DFT results

1. second intermediate in the aqueous cleavage of the B-O bond of BF2-OSi(OH)3 (a cluster model of borosilicate glass) by HF2⁻ with NH4⁺, 3 further explicit waters, etchant at 1 mol/L, its parts already together, associative path; at this point: adduct: ωB97M-V/SMD//B3LYP-D4 Wiberg bond order (WBO) of the boron–oxygen bond to the leaving group 0.62, intrinsic atomic orbital (IAO) charge on the B center 1.09 e, IAO charge on the leaving O -0.76 e
2. first transition state in the aqueous cleavage of the B-O bond of BF2-OSi(OH)3 (a cluster model of borosilicate glass) by HF with H3PO4, 3 further explicit waters, etchant at 1 mol/L, its parts already together, associative path; at this point: B-F forms and 2 H transfers: ωB97M-V/SMD//B3LYP-D4 Wiberg bond order (WBO) of the boron–oxygen bond to the leaving group 0.98, intrinsic atomic orbital (IAO) charge on the B center 1.10 e, IAO charge on the leaving O -0.88 e, bond order (Wiberg) of the nascent B–F bond 0.21
3. first intermediate in the aqueous cleavage of the B-O bond of B(OH)2-OSi(OH)3 (a cluster model of borosilicate glass) by HF, no further explicit waters, etchant at 1 mol/L, associative path; at this point: adduct: ωB97M-V/SMD//B3LYP-D4 Wiberg bond order (WBO) of the boron–oxygen bond to the leaving group 0.72, intrinsic atomic orbital (IAO) charge on the B center 0.95 e, IAO charge on the leaving O -0.92 e, Wiberg bond index of the newly formed B–F bond 0.54
4. first transition state in the aqueous cleavage of the B-O bond of B(OH)2-OSi(OH)3 (a cluster model of borosilicate glass) by HF2⁻, 4 further explicit waters, etchant at 1 mol/L, associative path; at this point: B-F forms and H transfer: ωB97M-V/SMD//B3LYP-D4 Wiberg bond order (WBO) of the boron–oxygen bond to the leaving group 0.88, intrinsic atomic orbital (IAO) charge on the B center 0.92 e, IAO charge on the leaving O -0.89 e, bond order (Wiberg) of the nascent B–F bond 0.28